Formula; Symmetry; Case; Method; Result
monoclinic Nb2V2N5; Cm; -; TASK; near-Fermi-level density of states (DOS, window half-width ≈ 0.4 eV) 0.366 states/eV per atom
trigonal SrRhO6I(11-20) surface; P312; 10.4 Å film; HISS+SOC; calculated minimum direct energy gap 3.281 eV